Computed values

- Sc2TeSe2 (Immm): r2SCAN+rVV10 mean atomic volume 26.6 Å³ per atom
- CuGePSe (R3m), ion: Cu, by: vacancy, directions: 1: a learned potential (on structures that it relaxed and DFT didn't) activation energy for copper migration by the vacancy mechanism along the most favourable path, from a machine-learned interatomic potential 0.98 eV
- Ag2CuPTe4 (I-4): HSE06 with spin-orbit coupling ΔE_valley (VBM, HSE06) 0.000 meV, E_g^dir − E_g (HSE06+SOC) 0.02 eV
- TlBi16Mg7O48 (Fmmm): PBEsol mean atomic volume 13.0 Å³ per atom
- CdSnO3 (Pnma), neutral O vacancy, O-rich: r2SCAN E_f 4.15 eV
- Ba16Co15VO48 (P-1): r2SCAN+U calculated density 6.07 g cm⁻³, energy above the convex hull of competing phases 19 meV per atom
- SrMg6Ga2 (C2/m): r2SCAN incompressibility 37 GPa
- BaIn2Se4 (Fddd), Fe on In's site: r2SCAN+rVV10, against HSE06's band edges donor CTL below the CB minimum 2.49 eV, acceptor energy level E_A measured from the top of the valence band 1.80 eV, deepest defect level measured from the nearest band edge 0.87 eV